Simulation summary

Cr adatom on freestanding 1H-MoS$_2$ (monolayer, ε = 2% biaxial tension) with one S vacancy on each side, nearest to each other
functional: HSE06+rVV10 on r²SCAN+rVV10 geometries
remark: not checked against measurements; the top is a crossing of two electronic states; assumes that the spin changes freely
penetration barrier through the sheet from the landing site: 2.74 eV

Cd adatom on a free-standing 1H-MoTe$_2$ monolayer with a V_Te2 column vacancy (top and bottom Te of the same column missing)
functional: RPBE on r²SCAN+rVV10 geometries
remark: not checked against measurements; may not be converged; a trap on the path costs more to leave
penetration barrier through the sheet from the landing site: 0.85 eV

one Hf atom on free-standing monolayer 1H-WSe2 with two neighbouring Se vacancies in the upper face
functional: rev-vdW-DF2 on r²SCAN+rVV10 geometries
remark: not checked against measurements; leaving the opening costs more
through-layer migration barrier for an atom landing on the upper face, relative to its landing site: 4.29 eV
E$_a$ for penetration of the sheet from below, from the landing site: 0.74 eV

one Si atom on free-standing graphene with a divacancy rebuilt as three pentagons and three heptagons
functional: r²SCAN+rVV10
remark: r2SCAN+rVV10 missed the one such barrier measured; bonds of the sheet break open
penetration barrier through the sheet from the landing site: 3.16 eV
energy at the translocation transition state referenced to the gas-phase atom: -0.03 eV
energy at the transition state for passing through, with respect to adsorption on the pristine sheet: 0.54 eV

single C atom on free-standing 1L h-BN with a one-ring hexavacancy
functional: r²SCAN+rVV10
remark: r2SCAN+rVV10 missed the one such barrier measured; the atom falls into the opening, which then holds it; leaving the opening costs more
penetration barrier through the sheet from the landing site: 0.00 eV

single H atom on free-standing monolayer 1H-MoS$_2$ with O substituting one S in the top layer
functional: rev-vdW-DF2 on r²SCAN+rVV10 geometries
remark: r2SCAN+rVV10 missed the one such barrier measured; the atom probably desorbs more easily than it passes; partly strain, at r2SCAN+rVV10's lattice constant
activation energy for crossing the sheet downward from its landing site: 1.38 eV
bottom-to-top penetration barrier from the landing site: 0.93 eV

isolated Zr atom on defective free-standing ML GaS (one V_S, upper face)
functional: HSE06+rVV10 on r²SCAN+rVV10 geometries
remark: not checked against measurements; may not be converged; a trap on the path costs more to leave; from below, a trap on the path costs more to leave; leaving the opening costs more
through-layer migration barrier for an atom landing on the upper face, relative to its landing site: 1.41 eV
E$_a$ for penetration of the sheet from below, from the landing site: 0.20 eV

one V atom on free-standing monolayer GaS with one S vacancy in the upper face
functional: HSE06+rVV10 on r²SCAN+rVV10 geometries
remark: not checked against measurements; a trap on the path costs more to leave; from below, a trap on the path costs more to leave
through-layer migration barrier for an atom landing on the upper face, relative to its landing site: 1.87 eV
E$_a$ for penetration of the sheet from below, from the landing site: 1.19 eV